Calculated properties

formula  symmetry  system  method  remark  result
RhGaAl2 (10-11)  P63/mmc  -  DFT-r2SCAN  -  work function 4.25 eV
ErCl2 (0001)  P63/mmc  -  r²SCAN+D4  -  surface energy 0.08 J/m²
Rb31SrLaTi7O32 (010)  P1  -  DFT-r2SCAN  may be polar  surface energy 0.45 J/m²
Mg2NiMnO4  P4/mmm  face: (1 0 0)  r²SCAN+U  -  overpotential of oxygen evolution 0.84 V; free energy of the step from OH to O 2.07 eV; free energy of adsorbed OH 0.58 eV
CrSn3Ge3Te7  R3  -  DFT-r2SCAN  -  largest atomic moment 3.86 μB; magnetisation 0.12 T; size of the spin polarisation at Fermi level 100 %; lead of parallel spins over the best other order 44 meV per magnetic atom
K3AgHgSb2  Pc  -  DFT-r2SCAN  -  theoretical band gap 1.08 eV
Mg13TeS12 (001)  C2/m  -  DFT-r2SCAN  -  ionization potential 6.30 eV
CoRu3Si4  Im-3m  -  DFT-r2SCAN  -  energy of formation -0.51 eV per atom
perovskite SrBiO3  -  -  DFT-PBEsol  -  shear modulus 53 GPa; Young's modulus 138 GPa
Zr6GeN2Te  Pmmn  -  DFT-r2SCAN  -  energy of formation -1.26 eV per atom
ScSnS2Br  Pnma  -  r²SCAN+rVV10  -  energy of formation -1.43 eV per atom
LaHf2Os2  I4/mmm  -  DFT-r2SCAN  -  volume 22.4 Å³ per atom